With optB88-vdW, we obtain for Sr9Cd4Bi9 [Pbam, orthorhombic] (+2% equibiaxial strain in (010)) a density of states within about 0.4 eV of the Fermi energy of 0.313 states/eV per atom, a strain energy of 4.895 meV per atom and a direction-averaged in-plane stress σ_ip (positive for tension) of 1.035 GPa.
Calculations on Pt2PdFe9 [P4/mmm] (-1% uniaxial strain along [001]) with PBEsol yield a density of states within about 0.4 eV of the Fermi energy of 1.186 states/eV per atom, a degree of spin polarisation around E_F of -38.04 % and a largest local magnetic moment (spin contribution) of 2.655 μB.